First-principles data

1. hexagonal La2O3 in P-3m1, +0.8% biaxial strain in the (0001) plane: TPSS (remark: doubtful) electron band mass 1.34 mₑ
2. cubic ordered Mg0.5Hg0.5Te in Fd-3m: PBEsol+D3(BJ) electronic density of states near the Fermi level (within about 0.4 eV) 0.473 states/eV per atom